Simulation summary

With r²SCAN+U, we obtain for tetragonal SrCrF4 [No. 140] (remark: the magnetic order is undecided) a net magnetization of 0.67 μB per atom. With r²SCAN, we obtain for hexagonal MgGa2 [No. 194] a shear elastic modulus of 16 GPa and a Young's modulus of 45 GPa. With r²SCAN, we obtain for tetragonal Hf2MnSi2 [No. 127] a shear elastic modulus of 101 GPa and a Young's modulus of 245 GPa. With r²SCAN, we obtain for the orthorhombic Hg2BeTe3(312) surface [No. 44] a γ_surf of 0.20 J/m^2. Calculations on thortveitite-type indium digermanate with r²SCAN yield a B0 of 150 GPa. Calculations on monoclinic Li3Sc(BO3)2 [No. 14] with r²SCAN yield a shear elastic modulus of 54 GPa and a Young's modulus of 137 GPa. With r²SCAN, we obtain for Li3Cu13 [Im-3m] a crystallographic density Dx of 7.64 g cm⁻³, a ΔE vs. competing phases of 18 meV atom⁻¹, a cohesive energy of 3.46 eV/atom and a density of states at the Fermi level of 0.31 per eV per atom. With r²SCAN, we obtain for tetragonal CePdPtGe2 [No. 129] a B0 of 126 GPa. With r²SCAN+rVV10, we obtain for CsDy2Ag3Te5 [Cmcm] a B0 of 39 GPa. With r²SCAN, we obtain for the orthorhombic gold sesquioxide(100) surface [No. 43] an ionisation energy of 6.50 eV. With r²SCAN, we obtain for the (110) surface of ZrWO4 [P2/c] a γ_surf of 0.20 J/m^2. Calculations on tetragonal lanthanum orthovanadate with r²SCAN yield a shear elastic modulus of 35 GPa and a Young's modulus of 95 GPa.